First-principles data

SiOₓ (amorphous, x = 1.5, cell formula Si44O66), reaction Si-O + H2 → Si-H + H-O of one molecule with one Si-O bond, single typical site: bond length 1.6 Å, Si under attack with 4 O neighbors, departing O with 2 Si neighbors and a bond angle of 156°; transition-state theory on r2SCAN+rVV10 (remark: not checked against measurements; the glass is a bond-switching model; the attacked bond doesn't fully break; a higher saddle may lie on the way; no tunnelling or back reaction); log10 of the prefactor in s⁻¹ (including the zero-point term, 25 °C): 12.2; log10 of the rate constant in s⁻¹ (once the molecule is beside the bond, 400 °C): -5.4; log10 of the rate per bond in s⁻¹ (in equilibrium with the gas at 1 bar, 400 °C): -13.0; log10 of the prefactor in s⁻¹ (including the zero-point term, 400 °C): 12.1; log10 of the rate constant in s⁻¹ (once the molecule is beside the bond, 900 °C): 1.9; log10 of the rate per bond in s⁻¹ (in equilibrium with the gas at 1 bar, 900 °C): -4.7